DFT results

1. Ni-Fe-Pt compound Ni3FePt4 in #123: HISS computed band gap 0.00 eV
2. Ca-Y compound Ca3Y in #65, at p = 2 GPa: optB88-vdW computed band gap 0.00 eV